Simulation summary

KBa2P5O15 in Pc, #7 by r2SCAN => splitting of the top two valence bands 0.00 eV
KSbTeO6 in P312 by r2SCAN => splitting of the top two valence bands 0.02 eV
LiHoP4O12 (lithium holmium tetraphosphate) in C2/c, #15 by r2SCAN => splitting of the top two valence bands 0.00 eV
K2TlNpO5 in Immm, #71 by r2SCAN => splitting of the top two valence bands 0.05 eV
FrTaB2O6 in Pmn21, #31 by r2SCAN => splitting of the top two valence bands 0.00 eV
B4CO4 in I-4, #82 by r2SCAN => splitting of the top two valence bands 0.37 eV
BaCu2GeS4 in P3121 by r2SCAN => splitting of the top two valence bands 0.00 eV
KNaLaCl5 in C2/c by r2SCAN+rVV10 => splitting of the top two valence bands 0.02 eV
Tl2Ni3PtSe6 in P-3m1, #164 by r2SCAN => splitting of the top two valence bands 0.41 eV
GaO (gallium monoxide) in P41212, #92 by r2SCAN => splitting of the top two valence bands 0.00 eV
MgIn2Br3Cl in Immm, #71 by r2SCAN+rVV10 => splitting of the top two valence bands 0.33 eV
Ba3Ga(BO3)3 in R-3, #148 by r2SCAN => splitting of the top two valence bands 0.00 eV